{"formula": "monoclinic KRbLi₂Cd₂O₄", "sg": "Cm", "xc": "DFT (PBEsol)", "heat of formation [eV/atom]": -1.32}
{"formula": "BeZnCd2SeTe3", "sg": "Amm2", "xc": "r2SCAN meta-GGA", "heat of formation [eV/atom]": -0.56}
{"formula": "rhombohedral CaNiSi₂", "sg": "R3m", "xc": "HSE06 hybrid DFT", "heat of formation [eV/atom]": -0.52}
{"formula": "rhombohedral ordered Mg₀.₈₇₅Cd₀.₁₂₅O", "sg": "R-3m", "xc": "DFT (PBEsol)", "heat of formation [eV/atom]": -2.58}
{"formula": "monoclinic BaSrAu₂Si₄P₆", "sg": "Pm", "xc": "DFT (PBEsol)", "heat of formation [eV/atom]": -0.47}
{"formula": "hexagonal Li₃Lu₃Zn₂Ag", "sg": "P-62m", "xc": "r2SCAN+SOC", "heat of formation [eV/atom]": -0.17}
{"formula": "Cd5HgTe6", "sg": "P31m", "xc": "PET-OMat-S (machine-learned potential)", "heat of formation [eV/atom]": -0.41}
{"formula": "tetragonal CsNaO", "sg": "P4/nmm", "xc": "r2SCAN meta-GGA", "heat of formation [eV/atom]": -1.26}
{"formula": "orthorhombic MoRu₇", "sg": "Fmm2", "xc": "PET-MAD-S 1.6 (machine-learned potential)", "heat of formation [eV/atom]": -0.03}
{"formula": "tetragonal MgIn₂SnS₄", "sg": "I-42m", "xc": "PET-OMAD-S (machine-learned potential)", "heat of formation [eV/atom]": -0.58}
{"formula": "MoVS3Se", "sg": "P3m1", "xc": "optB88-vdW", "remark": "doubtful: it includes the strain energy of another functional's geometry", "heat of formation [eV/atom]": -1.02}
{"formula": "hexagonal MoVTe₄", "sg": "P-6m2", "xc": "rMS-RPBEl", "remark": "doubtful: it includes the strain energy of another functional's geometry", "heat of formation [eV/atom]": -0.32}